{"compound": "trigonal As2CaMg2", "space_group": "No. 164", "method": "HSE06 with spin–orbit coupling", "undoped Seebeck coefficient (900 K) [μV/K]": -321}
{"compound": "triclinic FeO7P2Zn", "space_group": "No. 2", "system": "absolute temperature 300 K", "method": "r2SCAN+U", "lattice thermal conductivity within one 100 nm grain (a) [W/(m K)]": 1.8, "lattice thermal conductivity within one 100 nm grain (b) [W/(m K)]": 2.5, "lattice thermal conductivity within one 100 nm grain (c) [W/(m K)]": 2.0}
{"compound": "orthorhombic Ga2SSe2", "space_group": "No. 44", "system": "absolute temperature 600 K", "method": "r2SCAN+rVV10", "frequency below which heat is carried (50%) [cm-1]": 50, "frequency below which heat is carried (90%) [cm-1]": 97}
{"compound": "monoclinic Al4Gd4O11", "space_group": "No. 6", "method": "DFT (r2SCAN)", "energy above hull [meV/atom]": 75, "cohesive energy [eV/atom]": 6.65, "density [g/cm³]": 7.36}